First-principles data

Within r2SCAN, PbSnO₂S (space group Amm2, no. 38) (remark: doubtful) is found to have a density of states within about 0.2 eV of the Fermi level of 0.039 states/eV per atom.
Within PBE, TaVN₂ (space group Imm2, no. 44) (on the lattice of TaNbN2) is found to have a density of states within about 0.2 eV of the Fermi level of 0.094 states/eV per atom.
Cd₂Mn₂SeTe₃ (space group P3m1, no. 156) was studied in WC, where its density of states within about 0.2 eV of the Fermi level equals 0.285 states/eV per atom, its spin polarisation near the Fermi level equals -6.50 % and its largest spin moment on one atom equals 4.499 μB.
ScVSi₂ (space group Pmc2₁, no. 26) (+4.5% uniaxial strain along [001], other dimensions held) was studied in WC, where its density of states within about 0.2 eV of the Fermi level equals 0.435 states/eV per atom.